Computed values

Within DFT (PBE), Pb4SSeTe2 (C2/m) (remark: doubtful) is found to have a directionally averaged hole effective mass (harmonic mean) of 0.128 m_0.
the magnesium cadmium zinc oxide Mg₃CdZn₂O₆ (P3m1, trigonal) (pressure: 5 GPa) was studied in DFT (PBEsol) (remark: doubtful), where its directionally averaged hole effective mass (harmonic mean) equals 1.146 m_0.
the lithium yttrium tantalum oxide Li₄YTaO₆ (C2, monoclinic) (+2.4% strain along the [100] axis, no transverse cell relaxation) was studied in DFT (PBEsol), where its directionally averaged hole effective mass (harmonic mean) equals 1.701 m_0, its strain energy Es equals 2.142 meV per atom and its applied uniaxial stress (σ > 0 for tension) equals 3.262 GPa.
CdSnGe2O7 (C2) (-1% uniaxial strain along [100]) was studied in DFT (PBEsol), where its directionally averaged hole effective mass (harmonic mean) equals 2.390 m_0, its strain energy Es equals 0.558 meV per atom and its applied uniaxial stress (σ > 0 for tension) equals -1.263 GPa.